Calculations on the gas-phase ion-pair formation e⁻ + W(CO)5·C5H5N → W(CO)5⁻ + C5H5N⁺ + e⁻ (py: pyridine) with ωB97M-V//ωB97X-D3(BJ) (remark: not checked against measurements) yield a thermodynamic energy threshold E_thr at 0 K of 8.65 eV. Calculations on an N atom (in C9H24N3Zr; bonded to 2 C and Zr; N-C 1.45 Å, N-Zr 2.03 Å; one of 2 alike) of the adsorbed product of the step O-H* + Zr(NEtMe)4 → O-Zr(NEtMe)3* + HNEtMe on amorphous Ta2O5 surface with OH at an areal density of 4.7 nm⁻² (adsorption density 0.79 nm⁻²) with PBEsol ΔSCF on r²SCAN+rVV10 geometries (remark: its lab check passed, but had no case like this; one small patch, and a learned potential made the glass; the surface is metastable, as it has a lower form; the product may have lower forms) yield a N 1s binding energy (referenced to the vacuum level of the adsorbate-free surface, calibrated to one measured line) of 402.49 eV. Calculations on CF2 adsorbate on α-quartz SiO2(0001) with 9.7 F atoms nm⁻² (coverage 0.70 per nm², reacted: CF3 (with F from the surface, on Si)) with r²SCAN+rVV10 (remark: not checked against measurements; other products may be lower) yield an energy change on reactive adsorption of the gas-phase molecule (negative if exothermic) of -0.84 eV. Calculations on the reaction MoH2Cp2* → MoH2(cyclo[CCHCHCHCH])(Cp)* + H* on Mo(321) precovered with 10.8 O per nm² (simulation cell of 1.67 nm² in the surface plane) with harmonic transition-state theory on RPBE//rev-vdW-DF2 (remark: the barrier may be too low, as DFT didn't follow the whole path; the path may rise further; only an estimate, as no saddle converged; may be too fast, as any rise to the separated fragments isn't counted) yield a log10(reaction probability per collision from the gas) at 300 °C, site blocking by the layer ignored of -17.6. Calculations on P42/nmc-phase ZrO2 whose cation sites are 6.25% Ca and whose O sites are 3.12% vacant, the vacancies compensating the dopant (polar-phase (111) in-plane lattice, ε_∥ = 0%, this phase in its lowest-energy epitaxial orientation, single quasirandom Zr30Ca2O62 supercell) with r²SCAN+rVV10 (remark: this method missed its lab check; the polar phase is strongly distorted) yield a relative energy with respect to the ferroelectric Pca2_1 film of -17.1 meV per formula unit. With ωB97X-D3(BJ), we obtain for the gas-phase formation of MoO(OOH)F3 and HF from MoOF4 and H2O2 by protonolysis a reacting Mo-F bond length in reactant 1 of 1.84 Å, a MBO(Mo–F) for the reacting bond in the first reactant of 0.90, a Hirshfeld charge of Mo in the first reactant of 1.13 e, a R_H–O (reacting bond in reactant 2) of 0.97 Å and a Mayer bond order of the reacting H-O bond in the second reactant of 0.98. Calculations on an H on metal at an O vacancy holding two H (charge +2) in amorphous In-Ga-Zn-O (In:Ga:Zn = 1:3:6) with HSE06 on r²SCAN geometries (remark: such values missed their lab check, which had only other elements; a learned potential made the glass; some sites aren't minima in HSE06; some sites include a lasting rearrangement of the glass) yield a ²H nuclear quadrupole coupling constant C_Q (mean absolute value, 8 sites) of 0.064 MHz, a lowest absolute value of C_Q(²H) across 8 sites of 0.034 MHz, a largest ²H NMR quadrupolar coupling magnitude C_Q in a set of 8 sites of 0.080 MHz and a ²H NQCC (C_Q) magnitude scatter (1σ, N = 8 sites) of 0.017 MHz. Calculations on the ligand redistribution RhHF5(g) + AlH3(g) → RhH2F4(g) + AlH2F(g) with collision theory for hard spheres 5 Å across (remark: not checked against measurements; no saddle was found, and the real rate may be far lower; the pair may be trapped as a complex) yield a log10 of an upper limit on the rate constant (cm³ molecule⁻¹ s⁻¹) at 100 °C in the high-pressure limit of -9.4, a log10 of an upper limit on the rate constant (cm³ molecule⁻¹ s⁻¹) at 200 °C in the high-pressure limit of -9.3, a log10 of an upper limit on the rate constant (cm³ molecule⁻¹ s⁻¹) at 300 °C in the high-pressure limit of -9.3 and a log10 of an upper limit on the rate constant (cm³ molecule⁻¹ s⁻¹) at 400 °C in the high-pressure limit of -9.2. Calculations on S on N's site next to Sc on Al's site in wurtzite AlN (space group P63mc) (in its lowest form at each charge) with HSE06 hybrid DFT (remark: not checked against measurements) yield a formation energy relative to the unstrained crystal at -1.5% hydrostatic volume strain, charge +1, Fermi energy at the valence band edge of 375 meV, a formation energy relative to the unstrained crystal at +1.5% hydrostatic volume strain, charge +1, Fermi energy at the valence band edge of -364 meV, a change in defect formation energy at -2% biaxial strain in the (001) plane for charge state +1, with the Fermi level at the VBM of 775 meV, a change in defect formation energy at +2% biaxial strain in the (001) plane for charge state +1, with the Fermi level at the VBM of -724 meV, a formation enthalpy change of the defect in charge state +1 with uniaxial loading along [100] to -1% strain, preferred orientation, Fermi energy at the valence-band edge of 127 meV and a formation enthalpy change of the defect in charge state +1 with uniaxial loading along [100] to +1% strain, preferred orientation, Fermi energy at the valence-band edge of -132 meV. With r²SCAN+rVV10//rev-vdW-DF2, we obtain for the H-elimination step cyclo[CCH2CHCHCCH2CHCH]* → cyclo[CCH2CHCHCCHCHCH]* + H* on an Rh(100) slab (remark: not checked against measurements) a ΔE_rxn (species adsorbed separately) of -0.18 eV. Calculations on the band of the symmetric Si-Cl stretch of Cl bonded to Si (mixed with the skeletal bend at Si bonded to Cl, two O and Si; one mode per cell) at the reacting site after the step O-H* + O-Si(SiCl3)Cl2* → (O)2Si(SiCl3)Cl* + HCl (earlier: Si2Cl6 binds at O-H and loses Cl as HCl; SiCl3 = trichlorosilyl) on a-InGaZnO4 with 6.9 surface OH sites per nm² (lateral cell size 1.2 nm²) with DFT (PBEsol) (remark: one small patch, and a learned potential made the glass; another conformer than in r2SCAN+rVV10; the product may have lower forms) yield an average length of the stretching bonds of 2.052 Å. With harmonic transition-state theory on rev-vdW-DF2, we obtain for SiHCl3(ads) → SiCl3(ads) + H(ads) on Si-terminated IrSi(011), axes b < a < c, at an F precoverage of 5.1 nm⁻² (simulation cell of 1.57 nm² in the surface plane) (remark: this method missed its lab check on clean surfaces' barriers; any barrier to entering the layer is left out; may be too fast, as any rise to the separated fragments isn't counted) a log10(reaction probability per collision from the gas) at 300 °C, site blocking by the layer ignored of -3.4. With PBEsol on HSE06 geometries, we obtain for an Os-for-Ti substitution in tetragonal SrTiO3 (space group I4/mcm) (charge 0, spin 1, about C1 symmetry, nucleus: O with 1 Ti at 1.93 Å, 1 Os at 1.99 Å and 3 Sr at 2.67 to 2.81 Å, 1.99 Å from the atom with the most spin) (remark: some of the distortion may be the host's own) an isotropic hyperfine interaction with the oxygen-17 nucleus of 0.01 MHz, an anisotropic ¹⁷O hyperfine coupling constant b (A∥ = a + 2b) of -3.65 MHz, a ¹⁷O quadrupolar coupling constant C_Q of -3.54 MHz and a Voronoi spin population of the atom of 0.064 electrons. With r²SCAN+rVV10, we obtain for an MFM capacitor at 0 V (ferroelectric: Pca21 Hf0.5Zr0.5O2 (111), both electrodes: Rh (111)) (6 cation planes thick, ordered alloy, fcc Rh strained to fit the film, abrupt single-domain model, polarization counted from cubic fluorite, polarized from bottom to top, with one O vacancy just above cation plane 1 from the bottom (by its place in the cubic fluorite), on a site that is fourfold in the bulk, one per 45 Å², neutral cell) (remark: not checked against measurements; includes a local reversal of the film's polarization) a vacancy creation energy referred to O2 at 0 K, with no correction of 4.31 eV. Calculations on an Al-for-La substitution in hexagonal La2O3 (space group P-3m1) (charge +1, C1 but nearly Cs symmetry, local vibrational mode: the 2nd highest of 4) with HSE06 at r²SCAN's lattice (remark: its lab check passed, but had no case like this) yield a harmonic vibrational frequency of 673 cm^-1. Calculations on InGaZnO4 (R3m) with W on 4% of the Zn sites (4.9×10²⁰ cm⁻³) (crystal with Ga and Zn in separate layers, periodic array of neutral dopants, at the undoped r2SCAN lattice, site symmetry 3m, no spin-orbit coupling) with TASK on r²SCAN geometries (remark: not checked against measurements) yield an average energy above E_V of the second-lowest minority-spin W d-derived level in the CB of 5.68 eV, a lower edge of the second-lowest minority-spin W d band in the conduction band relative to the VBM of 5.65 eV, a top of the second-lowest minority-spin d level of W in the conduction band relative to E_V of 5.69 eV, a filling fraction of the second-lowest W d level in the conduction band for the minority spin of 0.0 % and a share of the second-lowest minority-spin W d level in the conduction band residing on W of 58 %. Calculations on Cl-doped cubic SrTiO3 (Pm-3m) with 2.08% of the O sites substituted (1.0×10²¹ cm⁻³) (regularly spaced neutral dopants, constrained to the pristine r2SCAN cell, no SO coupling) with r2SCAN meta-GGA (remark: not checked against measurements; forms that distort the whole host were lower) yield an electron Fermi energy referenced to the conduction band edge of 0.155 eV. Calculations on a surface Ti atom (bonded to 8 Si, and to Cl of the adsorbate; 0.1 Å above the adsorbate-free surface's top heavy atom; one of 2 alike) beside reacted SOCl2 (split into S (on Si and Ti), O (on Si and Ti) and 2 × Cl (on Ti)) on clean C54-TiSi2(001) (adsorption density 0.64 nm⁻²) with r²SCAN on r²SCAN+rVV10 geometries (remark: the thin slab distorts; the surface is metastable, as it has a lower form; other products may be lower) yield a ground-state Bader charge of Ti of 1.39 e, a QTAIM charge of Ti in the presence of the core hole, including the hole's charge of 0.98 e and a range of initial-state Ti 2p3/2 core-level shifts among like atoms (max − min) of 0.11 eV. Calculations on vacancy-containing Hf0.5Zr0.5O2, antipolar o-phase (Pbca), 1.56% of O lattice sites unoccupied without compensation (polar-phase (111) in-plane lattice, ε_∥ = -2%, this phase in its lowest-energy epitaxial orientation, single quasirandom Hf16Zr16O63 supercell) with HSE06 on r²SCAN+rVV10 geometries (remark: not checked against measurements) yield a highest occupied level relative to that of the polar Pca2_1 film, aligned at the anions of -0.06 eV and a conduction band minimum relative to that of the polar Pca21 film (aligned at the anions) of -0.01 eV. With DFT-LDA, we obtain for anatase TiO2 co-doped with 2 In and 1 W on Ti sites per 16 formula units (most stable configuration found, cell and ions fully relaxed, C2 symmetry, ideal anatase axes (a ≤ b), single-domain response at fixed strain, T = 0 K) (remark: the same calculation in r2SCAN+rVV10 missed its lab check; the cell is polar, so this may be a frozen ferroelectric's response) a ⟨ε_s⟩ of 66.6, an ε_s along a of 88.3, a static permittivity in the b direction of 88.3 and a total (ionic + electronic) dielectric constant in the c direction of 23.1. Calculations on W on Mo's site in a stack of monoclinic HfO2(010) between Mo(110) electrodes with 5.6 more O per nm² (at interface 1 in the electrode's terminating plane, bound to 9 Mo + 2 O, defect density 9.4×10¹³ per cm²) with r2SCAN meta-GGA (remark: one site in one model; not checked against measurements) yield a formation energy at the electrode's Fermi level (against bcc W and bcc Mo) of 0.31 eV. With r²SCAN on HSE06 geometries, we obtain for a complex of a Ca-for-Ga substitution and a Mg-for-Ga substitution in hexagonal GaN (charge 0, spin 1, about C1 symmetry, nucleus: Ca with 4 N at 2.19 to 2.27 Å, part of the defect, 2.23 Å from the atom with the most spin) a C_Q(⁴³Ca) of -2.40 MHz and a Voronoi spin population of the atom of 0.077 electrons. With DD-PBE0 on HSE06 geometries, we obtain for a Te-for-O substitution in baddeleyite (ZrO2) (charge +1, spin 1/2, on the O site with 3 Zr at a mean 2.09 Å, about C1 symmetry, nucleus: Zr with 6 O at 2.04 to 2.31 Å and 1 Te at 2.71 Å, 2.71 Å from the atom with the most spin) (remark: this charge is never the stable one) a Voronoi spin population of the atom of 0.125 electrons. Calculations on a surface Hf atom (bonded to 7 O, and to Cl of the adsorbate; 3.3 Å below the adsorbate-free surface's top heavy atom) beside intact adsorbed SiMeCl3 on amorphous HfO2 surface with OH at an areal density of 6.7 nm⁻² (adsorption density 0.84 nm⁻²) with HSE06 ΔSCF on r²SCAN+rVV10 geometries (remark: its lab check passed, but had no case like this; one small patch, and a learned potential made the glass; its calibration, in a metal, may not carry over; at best metastable, as a reacted form is lower; a bond of the surface opens; less sure for a transition metal in a compound) yield a Hf 4f7/2 binding energy (referenced to the vacuum level of the adsorbate-free surface, calibrated to one measured line) of 20.96 eV.